Simulation summary

At the r²SCAN level, InTlO3 (R-3) shows a modulus of rigidity (G) of 48 GPa and a Young's modulus E of 131 GPa.